Computed values

NaSn2As2 (R-3m) / vdW-DF3-opt2 / net magnetization 0.00 μB/atom
rhombohedral CaGa2AlON3 (R3m) / DFT-r2SCAN / net magnetization 0.00 μB/atom
Ag2MgGeTe4 (Pc) / DFT-HSE06 / net magnetization 0.00 μB/atom
Cs2PbTe4 (Pnma) / r2SCAN+rVV10 / net magnetization 0.00 μB/atom
Fe4AlSi3 (Im-3m) / DFT-r2SCAN / net magnetization 0.00 μB/atom
cubic FeTe2 (Pa-3) / DFT-r2SCAN / net magnetization 0.00 μB/atom
Li2Ba3Mg2Ga8N12 (Cm) / DFT-r2SCAN / net magnetization 0.00 μB/atom
rhombohedral Ni2Be3Si (R3m) / DFT-r2SCAN / net magnetization 0.00 μB/atom
MoBO4 (I41/amd) / r2SCANh / net magnetization 0.00 μB/atom
La8GeSb5 (I-4) / r2SCAN+rVV10 / net magnetization 0.00 μB/atom
Bi2O2Te (Amm2) / DFT-r2SCAN / net magnetization 0.00 μB/atom
monoclinic ZrW2N4 (Cc) / DFT-r2SCAN / net magnetization 0.00 μB/atom